[r²SCAN] S at the Σ7 (321)/[-111] symmetric tilt GB in bcc Mo, area per solute atom of 0.93 nm² (remark: this method missed its lab check): solute segregation energy to the lowest-energy site from a substitutional site in bulk Mo (negative if bound) = -2.47 eV